Calculated properties

mBEEF gives a sheet of MnPt2Se6 a largest on-site spin moment of 3.412 μ_B.

optPBE-vdW gives Na2OsRuF12 (C2) a largest on-site spin moment of 2.193 μ_B.